First-principles data

* Ru<sub>5</sub>Sc<sub>4</sub>Sn (P4/mmm, No. 123): r²SCAN Sc-3d N(E<sub>F</sub>) per eV per Sc atom 0.30, Ru-4d N(E<sub>F</sub>) per eV per Ru atom 0.60, Sn-5s N(E<sub>F</sub>) per eV per Sn atom 0.016, Sn-5p N(E<sub>F</sub>) per eV per Sn atom 0.11
* Ga<sub>2</sub>Ta (Cmcm, No. 63): r²SCAN interband part of Im ε(ω) at a photon energy of 0.5 eV 26, interband part of Im ε(ω) at a photon energy of 0.75 eV 24, interband part of Im ε(ω) at a photon energy of 1 eV 20, interband part of Im ε(ω) at a photon energy of 1.25 eV 21, interband part of Im ε(ω) at a photon energy of 1.5 eV 18, interband part of Im ε(ω) at a photon energy of 2 eV 20
* LaGaSi2 (P-3m1): r²SCAN abs. cross section per particle volume (small sphere in water, 400–700 nm) 12 μm²/μm³, abs. cross section per particle volume (small sphere in water, 700–1350 nm) 5.4 μm²/μm³
* Mg<sub>2</sub>Rh<sub>3</sub>Sc (P-3m1, No. 164): r²SCAN B<sub>0</sub> 136 GPa